Computed values

Crystal; Symmetry; Case; Theory; Remark; Result; observed
Pb₂SnTiO₆ (100); I4/m; 8.5 Å thick; SevenNet-l3i5 (machine-learned potential); -; surface formation energy 0.8 J/m²; -
InGaSSe; R3m; sheet, 2 layers; rev-vdW-DF2; doubtful; E_vac − E_VBM 5.9 eV; -
Al₂GaAs₃; P1; -; DFT (PBE); -; "unit cell dimension a 4.048 Å; length of lattice vector b 7.785 Å; c lattice constant 9.655 Å; volumetric mass density 4.094 g cm⁻³; avg. NN distance r_NN 2.478 Å; average distance d_avg from Al to the 4 nearest atoms 2.480 Å"; -
H₅AsP₂O₁₀; P1̄; -; rev-vdW-DF2; doubtful; harmonic average of the effective mass of holes over crystal directions 6.972 m₀; -
ordered CuS₀.₅Te₀.₅; P4mm; -; PBE+D3(BJ); -; "density of states N(E) averaged over approximately E_F ± 0.2 eV 0.596 states/eV per atom; average v_F 4.491 10⁵ m/s"; -
Rh₂O₃ (dirhodium trioxide); R3̄c; (0001) surface plane, 4.6 Å thick; DFT (PBEsol); -; "avg. NN distance r_NN 1.922 Å; vertical distance between the film's topmost and bottommost nuclei 3.313 Å; shortest nearest-neighbor distance 1.898 Å"; -
Li₂BiSbO₆; R3; -; vdW-DF-cx; doubtful; harmonic average of the effective mass of holes over crystal directions 3.128 m₀; -
ordered Sn₀.₇₅Si₀.₂₅O₂; C2/m; -; SevenNet-l3i5+D3(BJ) (machine-learned potential); -; formation energy -1.9 eV atom⁻¹; -
ordered W₀.₁₂₅Mo₀.₈₇₅N; Pmm2; Sn_{Mo} (site 3 of 5), on 1 of 14 sublattice sites; DFT (PBEsol); -; density of states N(E) averaged over approximately E_F ± 0.4 eV 0.400 states/eV per atom; -
GeBiSbTe4; R3m; sheet, 1 layer; HSE06@PBE; -; calculated bandgap energy 0.7 eV; bulk GeBiSbTe4 (trigonal, R-3m): band gap 0.2 eV
β-disilver telluride (010); -; 6.6 Å thick; DFT (r2SCAN); -; calculated bandgap energy 0.7 eV; bulk Ag2Te (P21/c): band gap 0.06 eV (bulk)
Sb₂Se₂Te; R3̄m; two-dimensional structure, 1L; r2SCAN+D3(BJ); -; E_vac − E_VBM 5.6 eV; -